First-principles data

Q: What does HSE06 on r2SCAN geometries give for V_As at the Ga core of the Lomer edge dislocation in GaAs (gallium arsenide) [F-43m, cubic] (Burgers vector 1/2⟨110⟩, line along ⟨110⟩, glide plane (001), core structure: 5/7 ring, one defect per 16.0 Å of line) (remark: the same calculation in r2SCAN missed its lab check in Si; may be much too strong, as the cell's other dislocations add to the shear; includes the potential of a charged line, which depends on the cell; the crystal between the cell's cores is strongly sheared)?
A: The defect–dislocation interaction energy at defect charge q = +1, with attraction counted as positive is 2.32 eV.

Q: What does HSE06 on r2SCAN geometries give for Mg_i at the undissociated 60° dislocation core in Si (silicon) [Fd-3m, cubic] (Burgers vector 1/2⟨110⟩, line along ⟨110⟩, glide plane (111), core structure: glide set, with a 5/7 ring and its core atoms paired along the line, one defect per 15.4 Å of line) (remark: the same calculation in r2SCAN missed its lab check)?
A: The binding energy to the dislocation (positive = attractive) for a mid-gap Fermi level, charge state 0 at the core and +2 in the bulk is 1.34 eV, the defect–dislocation interaction energy at defect charge q = +2, with attraction counted as positive is 1.03 eV and the defect–dislocation interaction energy at defect charge q = +1, with attraction counted as positive is 1.57 eV.

Q: What does HSE06 on r2SCAN geometries give for S_P substitutional defect at a 90° Shockley partial with In core in InP (indium phosphide) [F-43m, cubic] (Burgers vector 1/6⟨112⟩, line along ⟨110⟩, glide plane (111), core structure: glide set, with the double-period reconstruction, one defect per 16.7 Å of line) (remark: the same calculation in r2SCAN missed its lab check in Si; includes the potential of a charged line, which depends on the cell)?
A: The defect–dislocation interaction energy at defect charge q = +1, with attraction counted as positive is 0.54 eV.

Q: What does r2SCAN meta-GGA give for Ni_i at the Si core of the vacancy-type Frank partial in SiC (silicon carbide) [P63mc, hexagonal] (4H polytype, b = 1/4[0001], ξ along ⟨11-20⟩, faulted (0001) plane, lowest-energy core among those searched, 12.3 Å line length per defect) (remark: this method missed its lab check in Si; the clean core has a lower form, which was corrected for; the core shifts or is rebuilt, so it depends on the defects' spacing)?
A: The binding energy to the dislocation (positive = attractive) for a mid-gap Fermi level, charge state +1 at the core and 0 in the bulk is 2.40 eV, the defect–dislocation interaction energy at defect charge q = +1, with attraction counted as positive is 3.48 eV and the defect–dislocation interaction energy at defect charge q = 0, with attraction counted as positive is 2.43 eV.